Calculated properties

Ge8Cd2SeS5Te4 (Cm)
functional: r²SCAN
formation energy: -0.20 eV per atom

CuGe₄Se₅ (Immm, orthorhombic)
functional: SevenNet-l3i5 (machine-learned potential)
formation energy: -0.17 eV per atom